Simulation summary

formula & space group & theory & result \\
\hline
actinium cobalt iron oxide (Ac$_{4}$Co$_{3}$FeO$_{12}$) & P$\bar{1}$ & r²SCAN+U shifted to the HSE06 gap & real part of the refractive index for E ∥ c at 589 nm 2.81; index of refraction at 42° to the a-axis for a wavelength of 589 nm 3.21; refractive index at 589 nm for light polarized at 42° to b 3.22 \\
K2Ti8O17 & C2/m & r²SCAN shifted to the HSE06 gap & real part of the refractive index for E ∥ a at 589 nm 2.07; RI at 589 nm (along b) 2.10; n(589 nm, E ⊥ ab) 2.25 \\
LiBaBO$_{3}$ & P2$_{1}$/c & r²SCAN & electric field gradient (EFG) V$_{zz}$ at lithium nuclei -0.077 ×10²¹ V/m²; electric field gradient asymmetry η at the lithium nucleus 0.57; modulus of the lithium nuclear quadrupole coupling e²Qq/h 0.075 MHz; frequency of the uppermost Li NQR line 0.039 MHz; electric field gradient (EFG) V$_{zz}$ at barium nuclei 8.97 ×10²¹ V/m²; electric field gradient asymmetry η at the barium nucleus 0.47 \\
dicesium cadmium tetrabromide (Cs$_{2}$CdBr$_{4}$) & P2$_{1}$/c & r²SCAN & r2SCAN E$_{g}$ w/o SOC 3.99 eV \\